DFT results

At the LDA level, GaVO4 [Cmcm] shows a hole effective mass (harmonic mean over directions) of 1.690 mₑ, an arithmetic mean of the Voigt and Reuss shear moduli of 61.03 GPa, a Young's modulus (Voigt–Reuss–Hill average) of 154.4 GPa, a ν_VRH of 0.265 and a speed of sound (longitudinal, polycrystalline) of 6.450 km/s.
According to mTASK, AlPS2SeTe [No. 1] ((1,1) superlattice) has a hole effective mass (harmonic mean over directions) of 0.996 mₑ.
According to r²SCAN, AuBr3Rb4 [No. 65] (remark: doubtful) has a hole effective mass (harmonic mean over directions) of 3.542 mₑ.
At the optPBE-vdW level, Al4Ga4Se7Te [No. 156] shows a hole effective mass (harmonic mean over directions) of 0.288 mₑ.
According to r²SCAN, Cl6GeSr [No. 225] (remark: doubtful) has a hole effective mass (harmonic mean over directions) of 2.233 mₑ.
At the TASK level, NaAuF2 [P63/mmc] shows a hole effective mass (harmonic mean over directions) of 1.523 mₑ and a median ħω of optical transitions of 5.798 eV.
At the HSE level, Al3As3GaSb [No. 25] (remark: doubtful) shows a hole effective mass (harmonic mean over directions) of 0.326 mₑ.
According to r²SCAN, Cs2Mg2PSb [No. 99] has a hole effective mass (harmonic mean over directions) of 0.648 mₑ.